Simulation summary

| Compound | Space group | Case | Method | Remark | Result |
|---|---|---|---|---|---|
| tetragonal AuPt<sub>4</sub>Zr<sub>5</sub> | No. 123 | - | PET-OMat-S (machine-learned potential) | - | softest optical mode frequency at q = 0 (negative if unstable) 34.50 1/cm |
| C6Cl2N2S4 | P21/c | +2.4% biaxial strain in the (001) plane, other dimensions held | r²SCAN+D3(BJ) | doubtful | hole eff. mass (directional harmonic avg.) 3.638 mₑ |
| trigonal MoTaSi<sub>3</sub>C<sub>5</sub> | No. 156 | - | DFT-HSE06 | doubtful: the average over energy may be far from the value at the Fermi level itself, and can even change the other way | electronic DOS in a window of about ±0.2 eV centered on the Fermi energy 0.185 states/eV per atom |
| orthorhombic SnZnAg<sub>2</sub>Ba | No. 44 | - | DFT-r2SCAN | - | computed band gap E<sub>g</sub> 0.00 eV |
| MgLa2TaO6 | R-3 | -3% biaxial strain in the (11-20) plane, other dimensions held | DFT-r2SCAN | - | electronic DOS in a window of about ±0.2 eV centered on the Fermi energy 0.363 states/eV per atom; energy relative to the unstrained structure 29.66 meV/atom; mean in-plane stress (negative in compression) -13.12 GPa |
| Ge3SiC2 | Imm2 | at 5 GPa | LAK | - | electronic DOS in a window of about ±0.2 eV centered on the Fermi energy 0.212 states/eV per atom |
| rhombohedral NiBa<sub>3</sub>O<sub>4</sub> | No. 167 | (0001) biaxial strain, ε = +0.5% | DFT-r2SCAN | - | magnetic moment per atom 0.25 μ_B/atom |
| C28H12F4N4O2S2 | P-1 | at 4 GPa | rVV10 | without LO-TO splitting | top zone-centre optical mode 3155 1/cm |
| tetragonal FeScBa<sub>2</sub>O<sub>6</sub> | No. 123 | ++− spin pattern | rVV10 | - | magnetic moment per atom 0.13 μ_B/atom |
| tetragonal In<sub>6</sub>AuNiPd<sub>4</sub> | No. 139 | - | SevenNet-0 (machine-learned potential) | - | softest optical mode frequency at q = 0 (negative if unstable) -30.86 1/cm |
| tetragonal AlSrBa<sub>2</sub>O | No. 123 | fixed Ba<sub>2</sub>SrInO cell | DFT-PBEsol | - | computed band gap E<sub>g</sub> 0.00 eV |
| cubic Laves phase PbAu<sub>2</sub> | - | -1.5% (001) biaxial strain, out-of-plane dimension fixed | DFT (LDA) | - | energy relative to the unstrained structure 7.990 meV/atom; mean in-plane stress (negative in compression) -4.317 GPa |
| monoclinic Zn<sub>4</sub>IrMn | No. 12 | +0.5% [100] uniaxial strain | DFT-r2SCAN | - | lattice parameter along the a axis 9.065 Å; b-axis length 4.231 Å; c-axis length 5.342 Å; volumetric mass density 10.24 g/cm^3; nearest-neighbor distance averaged over all atoms 2.498 Å; minimum first-shell coordination distance d<sub>min</sub> of Mn 2.671 Å |
| orthorhombic BiPd<sub>6</sub>Ca | No. 65 | - | vdW-DF3-opt1 | doubtful: it includes the strain energy of another functional's geometry | E<sub>form</sub> -0.42 eV/atom |
| RbNaRuF6 | P312 | - | vdW-DF2 | - | magnetic moment per atom 0.22 μ_B/atom |
| TiMoGe | Pnma | at 7.5 GPa | OFR2 | - | electronic DOS in a window of about ±0.4 eV centered on the Fermi energy 0.508 states/eV per atom |